Calculated properties

[a tunnelling model on HSE06 + spin-orbit coupling] substitutional selenium impurity at the a-Ti₀.₃₃(Si,Ge)0.67-on-Si₀.₅Ge₀.₅ contact (sample 4, atomic plane 5, Si site 1, first shell of 1 Ge and 3 Si): log₁₀[ρ_c/(Ω cm²)] = -9.43